* Al4GaP4As (Imm2): PET-OMat-S (machine-learned potential) G_H 45.91 GPa, VRH Young's modulus 115.0 GPa, VRH Poisson's ratio 0.253, estimated Vickers hardness (empirical correlation) 6.933 GPa, speed of sound (longitudinal, polycrystalline) 6.891 km/s, transverse wave speed c_T in a polycrystalline solid 3.963 km/s
* ordered Ba0.75Ca0.25O (Cmmm): DSH calculated minimum direct band gap 4.561 eV
* Zr2CrN (R-3m): PET-OMat-S (machine-learned potential) (remark: without LO-TO splitting) highest optical phonon frequency at Γ 465 1/cm
* Ni3In2Ge (P6/mmm), -1.6% biaxial strain in the (11-20) plane: HSE06 (remark: without LO-TO splitting) highest optical phonon frequency at Γ 313 1/cm
* LiPdAl2 (Fm-3m): LDA electronic DOS in a window of about ±0.2 eV centered on the Fermi energy 0.224 states/eV per atom, mean magnitude of the group velocity on the Fermi surface 10.62 10⁵ m/s
* pyrite FeS2, at 5 GPa: r2SCAN minimum optical phonon frequency ω_min at the Γ point (imaginary modes negative) 226.8 1/cm, orientation-averaged phonon thermal conductivity at room temperature 53.62 W m-1 K-1, average lattice thermal conductivity of the isotopically pure crystal at room temperature 58.70 W m-1 K-1 [observed: FeS2 (Pa-3) at ambient pressure: thermal conductivity = 38 W/(m K) (273 K)]
* CrC2 (P6/mmm): PBEsol (remark: not the ground state) heat of formation 0.91 eV per atom
* SrRuRhP2 (I-4m2): HSE06 electronic DOS in a window of about ±0.2 eV centered on the Fermi energy 0.247 states/eV per atom, G_H 49.59 GPa, VRH Young's modulus 127.8 GPa, elastic tensor component C11 250.8 GPa, elastic tensor component C12 96.10 GPa, elastic tensor component C13 50.46 GPa
* Ti3WCu2 (P4/mmm): r2SCAN ρλ along the c-axis 12.82 10⁻¹⁶ Ω m²
* ordered W3Ge0.5Si0.5 (Pm-3): LDA electronic DOS in a window of about ±0.2 eV centered on the Fermi energy 0.431 states/eV per atom
* Zr3Ti6CN2 (C2/m): LAK electronic DOS in a window of about ±0.4 eV centered on the Fermi energy 0.609 states/eV per atom
* Mg3Zn4S5Se2 (R3m), +3.6% shear strain between [0001] and [11-20]: sX-LDA calculated energy band gap 2.56 eV
* NbPd2Al3 (P4/mmm): PET-OMAD-S (machine-learned potential) (remark: without LO-TO splitting) highest optical phonon frequency at Γ 316 1/cm
* NaCu3SSe (P3m1): PBEsol (remark: doubtful) static ε_r 13.3
* rhombohedral KNbO3 (R3m), +0.75% uniaxial strain along [1-100]: r2SCAN directionally averaged long-wavelength refractive index 2.205 [observed: unstrained KNbO3 (Amm2): refractive index = 2.33 (at 633 nm)]
* Sc3AlO (Pm-3m), on the lattice of Sc3GaO: LDA calculated energy band gap 0.00 eV
* SnSTe (I212121), -2% uniaxial strain along [100]: HSE06 cell volume per atom 35.5 Å^3/atom
* MgScIrPt (P4mm): PET-MAD-S 1.6 (machine-learned potential) K_0 146 GPa
* Mg6Ag2Pd (P-3m1), on the lattice of Mg6Rh2Pd: PBEsol electronic DOS in a window of about ±0.2 eV centered on the Fermi energy 0.281 states/eV per atom
* BeMg2CdTe4 (Cm): r2SCAN heat of formation -0.74 eV per atom
* ZrNb2N3 (P-6m2): r2SCAN cell volume per atom 11.1 Å^3/atom
* LaYO2Te (I4mm): HSE06 calculated energy band gap 2.26 eV
* Ba3Au2Cd2As4 (P-3m1): PBEsol+D3(BJ) (remark: doubtful: it includes the strain energy of another functional's geometry) heat of formation -0.80 eV per atom
* SrBiBS4 (C2/m): PBEsol heat of formation -0.93 eV per atom